Computed values

barium orthotitanate (space group I4/mmm, tetragonal) | r²SCAN | total magnetic moment per atom 0.00 Bohr magnetons per atom
Cs2Na4Zn2O5 (space group P42/mnm) | r²SCAN+rVV10 | total magnetic moment per atom 0.00 Bohr magnetons per atom
Tb2Se3 (space group Pnma) | HSE06+D3 (remark: 4f moments left out) | total magnetic moment per atom 0.00 Bohr magnetons per atom
triclinic CaGe$_{2}$O$_{5}$ | r²SCAN | total magnetic moment per atom 0.00 Bohr magnetons per atom
La$_{2}$NiCu$_{3}$ (space group Pmm2, orthorhombic) | r²SCAN | total magnetic moment per atom 0.00 Bohr magnetons per atom
Cr$_{3}$RhN (space group Pm-3m, cubic) | r²SCAN | total magnetic moment per atom 0.00 Bohr magnetons per atom
Sr$_{2}$Cu$_{4}$Zn$_{5}$ (space group Fmmm, orthorhombic) | r²SCAN | total magnetic moment per atom 0.00 Bohr magnetons per atom
Ti$_{5}$Si$_{2}$C$_{3}$ (space group R-3m, rhombohedral) | r²SCAN | total magnetic moment per atom 0.00 Bohr magnetons per atom
NiVF$_{6}$ (space group R-3, rhombohedral) | r²SCAN+U | total magnetic moment per atom 0.00 Bohr magnetons per atom
Ba$_{2}$CaP$_{2}$ (space group Ibam, orthorhombic) | r²SCAN+rVV10 | total magnetic moment per atom 0.00 Bohr magnetons per atom
CaIrO3-type iron(III) oxide | r²SCAN+U | total magnetic moment per atom 0.00 Bohr magnetons per atom [expt.: Fe2O3 (γ (spinel structure), Fd-3m): saturation moment per atom 0.472 μB (1.3 to 4.2 K, ballistic magnetisation)]
Ti$_{2}$GeO$_{6}$ (space group Ibam, orthorhombic) | r²SCAN+U | total magnetic moment per atom 0.00 Bohr magnetons per atom
CaMg$_{5}$ (space group P-62m, hexagonal) | r²SCAN | total magnetic moment per atom 0.00 Bohr magnetons per atom
Ti2VPd (space group Fm-3m) | r²SCAN | total magnetic moment per atom 0.30 Bohr magnetons per atom
NiH$_{6}$C$_{4}$O$_{6}$ (space group P2$_{1}$/c, monoclinic) | r²SCAN+rVV10 | total magnetic moment per atom 0.00 Bohr magnetons per atom
Sr$_{4}$Bi$_{2}$O (space group I4/mmm, tetragonal) | r²SCAN0 | total magnetic moment per atom 0.00 Bohr magnetons per atom
Li2SrSiTe4 (space group I-42m, tetragonal) | r²SCAN | total magnetic moment per atom 0.00 Bohr magnetons per atom
Th3P4-type La$_{3}$Te$_{4}$ | r²SCAN | total magnetic moment per atom 0.00 Bohr magnetons per atom
Mg$_{2}$HgTe$_{2}$Se (space group Cmc2$_{1}$, orthorhombic) | r²SCAN+rVV10 | total magnetic moment per atom 0.00 Bohr magnetons per atom
InGa$_{7}$N$_{8}$ (space group Cm, monoclinic) | r²SCAN | total magnetic moment per atom 0.00 Bohr magnetons per atom
Heusler MgNi$_{2}$In | GGA-PBEsol | total magnetic moment per atom 0.00 Bohr magnetons per atom
K2NaGaAs2 (space group Ibam) | r²SCAN | total magnetic moment per atom 0.00 Bohr magnetons per atom
MgIrF6 (space group R-3) | r²SCAN (remark: the magnetic order is undecided) | total magnetic moment per atom 0.12 Bohr magnetons per atom
antiperovskite Co$_{3}$CuN | r²SCAN | total magnetic moment per atom 0.98 Bohr magnetons per atom